Simulation summary

r2SCAN meta-GGA predicts that the (130) surface of Y6SnS4 (space group Cmcm) has an adsorption energy of intact H2 (r²SCAN) of -0.20 eV.